Simulation summary

We ran HSE06+D3 on GaOF (space group R3m, no. 160) (pressurized to 6 GPa) and found that its ρ is 5.511 g/cm3, its mean NN distance is 1.939 Å and its average distance from the O site to its 3 nearest neighbors is 1.852 Å.
When CaTiPt₂Ge (space group I-4m2, no. 119) is calculated with PET-OMat-S (machine-learned potential), the average volume per atom is 19.5 A^3/atom.